Calculated properties

Within GFN1-xTB (tight binding), InB4NP4 (R3m) (on the lattice of GaB4NP4) is found to have a DOS within ~0.2 eV of E_F of 0.311 states/eV per atom. Within r²SCAN+rVV10, B3N2As (R32, No. 155) ((0001) in-plane biaxial strain of -0.75%) is found to have an atomic volume of 13 Å³ per atom. Fe2TeS6 (P42/mnm) was studied in rSCAN, where its DOS within ~0.4 eV of E_F equals 0.441 states/eV per atom, its electron spin polarization in an energy window around E_F equals 10.84 % and its maximum local spin moment equals 2.750 Bohr magnetons. tetra-auricupride (CuAu) (+0.8% [110] uniaxial strain) was studied in HSEsol, where its DOS within ~0.2 eV of E_F equals 0.244 states/eV per atom. rock-salt yttrium nitride (+0.75% [001] uniaxial strain) was studied in DD-RSH-CAM, where its calculated bandgap equals 1.1 eV. When unstrained YN (Fm-3m) is measured, the band gap is 1.5 eV. Ag7Pt2 intermetallic (I4/mmm, No. 139) was studied in DFT (PBEsol), where its calculated bandgap equals 0.0 eV. Within PET-OMat-S (machine-learned potential), AuAgSn4 intermetallic (C2/m, No. 12) is found to have a Debye temperature from elastic wave velocities of 129.6 K. Within rigid-ion Morse (force field), SrZn7O8 (P3m1) is found to have a G_Hill of 25.73 GPa, a VRH Young's modulus of 72.16 GPa, an elastic constant C11 of 157.2 GPa, an elastic constant C12 of 114.5 GPa, an elastic constant C13 of 101.5 GPa and an elastic constant C33 of 158.6 GPa. Within TASK, Mn7Ni (Im-3m) is found to have a DOS within ~0.2 eV of E_F of 0.840 states/eV per atom, an electron spin polarization in an energy window around E_F of -10.93 % and a maximum local spin moment of 3.289 Bohr magnetons. Within BLYP+D3, SeOCl2 (P2_1/m, No. 11) (under 1.5 GPa pressure) is found to have an atomic volume of 22 Å³ per atom. Hg2Cd2SeTe3 (P3m1, No. 156) was studied in PBE0-1/3, where its calculated lowest direct band-gap energy E_dir equals 1.093 eV. Within hybrid DFT (HSE06), Ni12AlBi3 intermetallic (P4/mmm, No. 123) is found to have a ΔE_f of 0.0 eV atom⁻¹.